formula, space group, case, functional, remark, result, expt.
ThCd₃, P6₃/mmc, -, r2SCAN, -, formation energy -0.2 eV/atom, -
t-hafnia, -, "(101) slab, 11.9 Å slab", PBEsol, -, calculated band gap 4.1 eV, bulk HfO2 (phase not stated): band gap 5.6 eV
ordered Zr₀.₅Hf₀.₅O₂, P2₁/m, "(010) slab, 5.2 Å slab", PBE, -, electron affinity 2.3 eV, -
TiWO₄, I4̄m2, "(100) slab, 5.8 Å slab", r2SCAN+SOC, doubtful: it includes the strain energy of another functional's geometry, surface energy 1.4 J/m2, -
sodium hydride, I4/mmm, "Ba-for-Na substitution (BaNa), +1% (001) epitaxial strain, dopant fraction 1/16", HSE06, -, calculated widest gap near the Fermi level 3.670 eV; calculated gap between filled and empty levels 0.000 eV, -
ordered W₀.₅Mo₀.₅O₃, Amm2, -, HSE06, -, calculated smallest direct gap 1.918 eV, -
WGeSi, I4mm, "(110) surface, 6.9 Å film", rev-vdW-DF2, -, density of states within about 0.2 eV of the Fermi level 0.616 states/eV per atom, -
NiCu, C2/m, "(100) surface, 16.2 Å film", PBEsol, -, mean distance to the nearest neighbour 2.437 Å; distance between the film's outermost nuclei 14.24 Å; shortest distance between two atoms 2.394 Å, -
ordered Cd₀.₂Zn₀.₈S₀.₂Se₀.₈, Cm, "Sb-for-Zn substitution (SbZn) (site 1 of 4), 1 out of 12", RPBE+D3, -, net spin moment of the cell 1 μB; largest spin moment on one atom 0.236 μB, -
TaNbW₂S₇O, Cm, -, PET-MAD-S 1.6 (machine-learned potential), doubtful: the cell and its end members may not have kept one structure, energy of mixing from TaNbW2O8 and TaNbW2S8 in the Cmm2 structure 57.23 meV/atom, -
Cd3Ag3In2, Fmmm, -, r2SCAN, -, density 9.167 g/cm³; mean distance to the nearest neighbour 3.038 Å; lattice constant a 8.498 Å; lattice constant b 8.687 Å; lattice constant c 8.740 Å; mean distance from Ag to its 12 nearest neighbours 3.055 Å, -
gallium antimonide-I, -, -, SevenNet-l3i5 (machine-learned potential), -, longitudinal speed of sound in a polycrystal 2.949 km/s; transverse speed of sound in a polycrystal 1.769 km/s; elastic Debye temperature 189.0 K, "longitudinal speed of sound 4.3 km/s, transverse speed of sound 2.52 km/s, Debye temperature 266 K (referred to 0 K)"
LaCeBr₆, P6̄, -, PBE, -, lattice constant a 8.191 Å; lattice constant c 4.410 Å, -
GeSi₄C, Imm2, "(010) slab, 7.3 Å slab", LDA, -, surface energy 1.4 J/m2, -
Ag₃Zn, Pm3̄m, -, vdW-DF, -, volume 18 Å³/atom, -
rutile vanadium dioxide, -, "(100) slab, 4.6 Å slab", PBE, -, magnetic moment 0.3 μB/atom, -